{"compound": "Li2SrBr4", "space_group": "C2/m", "method": "r²SCAN", "density [g/cc]": 3.44, "cohesive energy (E_coh) [eV per atom]": 3.45}
{"compound": "GaFe9Ge2", "space_group": "P4/mmm, no. 123", "method": "r²SCAN", "density [g/cc]": 8.15, "signed distance to the hull of all other phases (positive above) [meV/atom]": 1, "cohesive energy (E_coh) [eV per atom]": 4.47, "DOS(EF) [per eV per atom]": 0.43}
{"compound": "BiPtCa", "space_group": "F-43m, no. 216", "method": "r2SCAN+rVV10", "density [g/cc]": 9.73, "signed distance to the hull of all other phases (positive above) [meV/atom]": 47, "cohesive energy (E_coh) [eV per atom]": 4.44, "DOS(EF) [per eV per atom]": 0.63}
{"compound": "Ti4Bi6O17", "space_group": "P1, no. 1", "method": "r²SCAN", "density [g/cc]": 7.80, "signed distance to the hull of all other phases (positive above) [meV/atom]": 23, "cohesive energy (E_coh) [eV per atom]": 5.18}
{"compound": "BaLa24As23", "space_group": "I4/mmm", "method": "r2SCAN+rVV10", "density [g/cc]": 6.84, "signed distance to the hull of all other phases (positive above) [meV/atom]": 307, "cohesive energy (E_coh) [eV per atom]": 5.08, "DOS(EF) [per eV per atom]": 0.42}
{"compound": "ThSiC2", "space_group": "Pbca", "method": "r²SCAN", "density [g/cc]": 8.38, "signed distance to the hull of all other phases (positive above) [meV/atom]": 298, "cohesive energy (E_coh) [eV per atom]": 6.57}
{"compound": "Re3MgCa2", "space_group": "P63/mmc, no. 194", "method": "r²SCAN", "density [g/cc]": 9.46, "signed distance to the hull of all other phases (positive above) [meV/atom]": 264, "cohesive energy (E_coh) [eV per atom]": 4.52, "DOS(EF) [per eV per atom]": 0.68}
{"compound": "InTl2Se3", "space_group": "Ibam, no. 72", "method": "r2SCAN+rVV10", "density [g/cc]": 7.52, "signed distance to the hull of all other phases (positive above) [meV/atom]": 1, "cohesive energy (E_coh) [eV per atom]": 3.14}
{"compound": "Ba2MgH6", "space_group": "P63mc", "method": "r2SCAN+rVV10", "density [g/cc]": 3.99, "signed distance to the hull of all other phases (positive above) [meV/atom]": 8, "cohesive energy (E_coh) [eV per atom]": 2.85}
{"compound": "BeZnSe2", "space_group": "Pmc21, no. 26", "method": "r²SCAN", "density [g/cc]": 4.85, "cohesive energy (E_coh) [eV per atom]": 3.45}
{"compound": "PdK2Se2", "space_group": "Immm, no. 71", "method": "r2SCAN+rVV10", "density [g/cc]": 4.30, "signed distance to the hull of all other phases (positive above) [meV/atom]": -63, "cohesive energy (E_coh) [eV per atom]": 3.39}
{"compound": "GaPtHf", "space_group": "P-62c, no. 190", "method": "r²SCAN", "density [g/cc]": 14.26, "signed distance to the hull of all other phases (positive above) [meV/atom]": -121, "cohesive energy (E_coh) [eV per atom]": 6.00, "DOS(EF) [per eV per atom]": 0.34}
{"compound": "Bi5Y3O12", "space_group": "I-43m, no. 217", "method": "r²SCAN", "density [g/cc]": 7.53, "signed distance to the hull of all other phases (positive above) [meV/atom]": -26, "cohesive energy (E_coh) [eV per atom]": 5.17}
{"compound": "LaTh2Ru3", "space_group": "Pmmn", "method": "r²SCAN", "density [g/cc]": 11.13, "signed distance to the hull of all other phases (positive above) [meV/atom]": 46, "cohesive energy (E_coh) [eV per atom]": 6.18, "DOS(EF) [per eV per atom]": 0.64}
{"compound": "RbSeS", "space_group": "C2/c, no. 15", "method": "r2SCAN+rVV10", "density [g/cc]": 3.46, "signed distance to the hull of all other phases (positive above) [meV/atom]": 64, "cohesive energy (E_coh) [eV per atom]": 2.97}
{"compound": "CaO", "space_group": "P63/mmc, no. 194", "method": "r²SCAN", "density [g/cc]": 3.38, "cohesive energy (E_coh) [eV per atom]": 5.63, "experiment": "CaO (Fm-3m): cohesive energy 1062.5 kJ/mol (298 K, enthalpy of atomisation at 298.15 K); CaO (halite, Fm-3m): density 3.35 g/cm³ (calculated from molar volume)"}
{"compound": "ZrFeTe", "space_group": "F-43m, no. 216", "method": "r2SCAN+rVV10", "density [g/cc]": 8.29, "signed distance to the hull of all other phases (positive above) [meV/atom]": 246, "cohesive energy (E_coh) [eV per atom]": 4.94}
{"compound": "Zr3ScC3Br2", "space_group": "P21/m, no. 11", "method": "r²SCAN", "density [g/cc]": 5.56, "signed distance to the hull of all other phases (positive above) [meV/atom]": -1, "cohesive energy (E_coh) [eV per atom]": 6.46, "DOS(EF) [per eV per atom]": 0.11}
{"compound": "AlZrTe", "space_group": "P4/nmm", "method": "r2SCAN+rVV10", "density [g/cc]": 6.12, "cohesive energy (E_coh) [eV per atom]": 4.78, "DOS(EF) [per eV per atom]": 0.442}
{"compound": "HfY8N11", "space_group": "P4mm, no. 99", "method": "r²SCAN", "density [g/cc]": 5.81, "cohesive energy (E_coh) [eV per atom]": 6.31, "DOS(EF) [per eV per atom]": 0.187}
{"compound": "VTa2O6", "space_group": "P42/mnm, no. 136", "method": "r2SCAN+rVV10", "density [g/cc]": 8.21, "signed distance to the hull of all other phases (positive above) [meV/atom]": -43, "cohesive energy (E_coh) [eV per atom]": 7.32}
{"compound": "SnHf5Sb3", "space_group": "P63/mcm, no. 193", "method": "r²SCAN", "density [g/cc]": 11.82, "cohesive energy (E_coh) [eV per atom]": 5.24, "DOS(EF) [per eV per atom]": 0.583}
{"compound": "AgLu7Ge4O20", "space_group": "P1, no. 1", "method": "r²SCAN", "density [g/cc]": 7.27, "cohesive energy (E_coh) [eV per atom]": 6.10}
{"compound": "AuV3C2", "space_group": "P63/mmc, no. 194", "method": "r²SCAN", "density [g/cc]": 9.15, "signed distance to the hull of all other phases (positive above) [meV/atom]": 48, "cohesive energy (E_coh) [eV per atom]": 5.93, "DOS(EF) [per eV per atom]": 0.82}